Compound & System & Functional & Remark & Nonlocal dispersion term of the adsorption energy [eV] \\
\hline
ZnEt2 adsorbed on fluorinated rutile SnO2(110), with 4.7 terminal F and 4.7 bridging F per nm² & coverage 0.78 per nm², intact & r²SCAN+rVV10 & the gap nearly closes, so it's sensitive to the cell and method; at best metastable, as a reacted form is lower in r2SCAN+rVV10 & -0.36 \\
ClF3 adsorbed on Si(111), with one CH3 on each top Si atom & coverage 0.87 per nm², reacted: split into FCl (unbound), CH3F (with CH3 from the surface, unbound) and F (on Si), 2 Cl-F bonds opened & r²SCAN+rVV10 & - & -0.07 \\
ClF$_3$ on pristine cubic (bixbyite) Y$_2$O$_3$(111) & coverage 0.52 per nm², reacted: split into F2Cl (on Y) and F (on Y), 1 Cl-F bond opened & r²SCAN+rVV10 & the gap nearly closes, so it's sensitive to the cell and method & -0.28 \\
Ti(NMe2)4 adsorbed on fluorinated anatase TiO2(101), with 5.2 terminal F and 5.2 bridging F per nm² & undissociated, 0.86 molecules/nm² & r²SCAN+rVV10 & the gap nearly closes, so it's sensitive to the cell and method & -0.69 \\